{"formula": "interstitial O in non-crystalline In-Ga oxide of metal ratio In:Ga = 1:2", "case": "site optimized at q = 0 to a peroxide unit, with Ga neighbors 1.88 and 2.12 Å from one O and 2.00 and 2.01 Å from the other", "xc": "DD-PBE0", "remark": "a learned potential made the glass; not checked against measurements, and a related check on crystals missed; a single hole may be bound too weakly; one site in one model; includes a lasting rearrangement of the glass", "(0/−) level's depth below the conduction band minimum [eV]": 1.94, "(−/2−) level's depth below the conduction band minimum [eV]": 1.96, "acceptor ionization energy (0/−) [eV]": 2.12, "(−/2−) level relative to the valence band maximum [eV]": 2.10}
{"formula": "amorphous In-Ga-Zn oxide (In:Ga:Zn = 1:3:2)", "case": "O atom (bonded to 4 Zn; 2.43 Å from the defect) at an O vacancy (charge 0; the missing O was bonded to 1 In, 1 Ga and 2 Zn; nearest metals Ga at 1.5 Å, Zn at 1.5 Å, Zn at 2.3 Å, In at 2.7 Å and Ga at 3.4 Å)", "xc": "r²SCAN", "remark": "not checked against measurements; a learned potential made the glass; with the core hole its sign may differ", "initial-state contribution to the O 1s binding energy shift from the average over O atoms in the defect-free film [eV]": -0.29, "initial-state chemical shift of the O 1s XPS binding energy from the same atom's defect-free value [eV]": 0.37}
{"formula": "GaN", "sg": "P63mc", "case": "wurtzite structure, in compression along [2-1-10], other stresses relaxed", "xc": "r²SCAN", "remark": "past the first instability in r2SCAN", "transverse strain perpendicular to the loading direction and to [0001] at 16% compressive strain [%]": 4.8, "transverse strain perpendicular to the loading direction and to [0001] at 18% compressive strain [%]": 5.3, "transverse strain perpendicular to the loading direction and to [0001] at 20% compressive strain [%]": 5.8, "transverse strain perpendicular to the loading direction and to [0001] at 22% compressive strain [%]": 6.3, "transverse strain perpendicular to the loading direction and to [0001] at 24% compressive strain [%]": 7.0, "transverse strain perpendicular to the loading direction and to [0001] at 26% compressive strain [%]": 7.5}
{"formula": "wurtzite Al0.67Sc0.33N with 8.33% B on the cation sublattice", "case": "(0001) film, biaxial strain ε = +2%, one quasi-random cation arrangement in an Al28Sc16B4N48 cell", "xc": "r²SCAN", "remark": "the same calculation in r2SCAN+rVV10 missed its lab check", "in-plane optical dielectric constant (perpendicular to c)": 5.13, "high-frequency dielectric constant parallel to the c axis": 5.40}
{"formula": "Sc3Cu4Ge4", "sg": "Immm", "case": "r2SCAN structure, axes a < b < c", "xc": "HSE06", "resistivity–mean free path product for transport along a, constant-λ approximation [×10⁻¹⁶ Ω m²]": 22.4, "ρ₀λ product along b (constant mean free path approximation) [×10⁻¹⁶ Ω m²]": 28.4, "ρ₀λ product along c (constant mean free path approximation) [×10⁻¹⁶ Ω m²]": 49.4, "ratio λ/⟨σ⟩ of mean free path to direction-averaged conductivity (constant λ) [×10⁻¹⁶ Ω m²]": 30.0}
{"formula": "amorphous HfO2 with 6.7 OH per nm²", "case": "reaction Hf(NMe2)4 → HfC8H24N4(H)* (in which the surface's O-H bond parts, with what it took from the surface in brackets; Hf(NMe2)4 = tetrakis(dimethylamido)hafnium) at a full inhibitor layer of CF3COOH (bound by CF3COOH + OH* → C2O2F3* + H2O; 4.2 per nm²), less one molecule per cell,, 1.19 nm² cell, gas at 10 Pa", "xc": "transition-state theory on ωB97M-V//r2SCAN+rVV10", "remark": "not checked against measurements; from a constrained structure, not a true saddle; one patch of a glass that a learned potential made; the product can fall back, so it assumes a further step that takes 1 s; with estimated vibrations", "log10 of the net rate per site in s⁻¹ at 150 °C, ignoring competing reactions": -6.9, "log10 of the net rate per site in s⁻¹ at 250 °C, ignoring competing reactions": -9.6, "log10 of the net rate per site in s⁻¹ at 350 °C, ignoring competing reactions": -11.4}
{"formula": "Fe (iron)", "sg": "Im-3m, #229", "case": "[100] tensile deformation with full transverse and shear relaxation", "xc": "RPBE", "remark": "functionals differ widely for this metal", "true tensile stress σ at ε = 12.5% [GPa]": 8.50, "true tensile stress σ at ε = 15% [GPa]": 9.01, "true tensile stress σ at ε = 17.5% [GPa]": 9.29, "true tensile stress σ at ε = 20% [GPa]": 9.06}
{"formula": "hexagonal La2O3", "sg": "P-3m1", "case": "Zn on La's site, net spin 2 μB at charge +1 and 1 μB at charge 0", "xc": "HISS", "remark": "the same atoms are lower as another defect; such values missed their lab check", "Franck–Condon relaxation energy in charge state +1 after a vertical transition from charge state 0 [eV]": 1.12, "Huang–Rhys factor in charge state +1, starting from the geometry of charge state 0": 41, "effective phonon energy at charge +1, +1/0 configuration coordinate [meV]": 23, "Franck–Condon relaxation energy in charge state 0 after a vertical transition from charge state +1 [eV]": 1.23, "Huang–Rhys factor in charge state 0, starting from the geometry of charge state +1": 42, "effective phonon energy at charge 0, +1/0 configuration coordinate [meV]": 25}
{"formula": "antipolar orthorhombic Pbca Hf0.5Zr0.5O2 with cation fractions of 3.12% gadolinium and 3.12% tantalum", "case": "σ = 0, single SQS configuration, Hf15Zr15GdTaO64", "xc": "r2SCAN+rVV10", "unit-cell volume per cation site [Å³]": 33.38}
{"formula": "amorphous In-Zn mixed oxide with a molar In-to-Zn ratio of 1:3", "case": "Zn atom (bonded to 4 O; 3.74 Å from the defect) at interstitial H (charge -1; as H on metal; nearest metals Zn at 1.6 Å, Zn at 1.8 Å, In at 2.2 Å, Zn at 2.6 Å and Zn at 3.4 Å)", "xc": "LAK on r2SCAN geometries", "remark": "such values missed their lab check; a learned potential made the glass; usually not the lowest form at this charge; includes a lasting rearrangement of the glass", "⁶⁷Zn quadrupolar coupling constant C_Q [MHz]": 20.5}
{"formula": "wurtzite AlN with B on 8.33% of the cation sites, with the dopants filling adjacent basal planes in turn", "case": "stress-free, Al44B4N48 cell", "xc": "r2SCAN+rVV10", "average Bader charge of Al [e]": 2.50, "average Bader charge of B [e]": 2.20, "average Bader charge of N [e]": -2.48}
{"formula": "gas-phase dissociative electron attachment e⁻ + imidazole → C3H3N2⁻ (SMILES C1=CN=C[N]1) + H", "xc": "r2SCAN-D4//ωB97X-D3(BJ)", "remark": "not checked against measurements", "Eth (thermochemical, 0 K) [eV]": 1.52}
{"formula": "otherwise H-covered Ge(110)", "case": "reaction SiH2I2(g) → SiH2I* + I* (dissociative adsorption) at two bonded surface atoms (bare Ge and bare Ge), 1.36 nm² cell", "xc": "r2SCAN+rVV10", "remark": "not checked against measurements", "adsorption energy of the reactant before it reacts (negative values mean binding) [eV]": -0.57, "product energy referenced to the separated reactants [eV]": -2.11}
{"formula": "N-adsorbed Al(111) (θ = 7.3 N/nm², initially adsorbate-free surface)", "case": "reaction NH3(g) → N(surface) + 3/2 H2(g), 0.83 nm² surface cell", "xc": "rev-vdW-DF2//r2SCAN+rVV10", "remark": "r2SCAN+rVV10 missed its lab check; a rebuilt layer, which a real surface needn't reach", "mean reaction energy between zero coverage and this coverage [eV]": -0.80}
{"formula": "Ca2Ag7", "sg": "Cmcm", "case": "r2SCAN structure, axes b < a < c", "xc": "r²SCAN", "resistivity–mean free path product for transport along a, constant-λ approximation [×10⁻¹⁶ Ω m²]": 17.2, "ρ₀λ product along b (constant mean free path approximation) [×10⁻¹⁶ Ω m²]": 18.2, "ρ₀λ product along c (constant mean free path approximation) [×10⁻¹⁶ Ω m²]": 14.9, "ratio λ/⟨σ⟩ of mean free path to direction-averaged conductivity (constant λ) [×10⁻¹⁶ Ω m²]": 16.7}
{"formula": "the reaction Mo(NH3)(CO)5* → Mo(NH3)(CO)4* + CO* on Mo/N-terminated β-Mo2N(001)", "xc": "RPBE//rev-vdW-DF2", "remark": "an earlier saddle may be higher; the saddle is mainly another motion than the bond's breaking", "activation energy from the adsorbed reactant [eV]": 0.36}